[PBE disordered spins, mean field] Fe3Rh (space group Fm-3m), transition: Curie: mean-field Curie temperature from disordered spins = 1543 K